DFT results

When the (11-20) surface of CuPt-type In0.5Ga0.5As (thickness t = 4.2 Å) is calculated with HSEsol, the computed band gap is 2.19 eV. Experiment gives bulk In0.5Ga0.5As (alloy, F-43m) a band gap of 0.81 eV.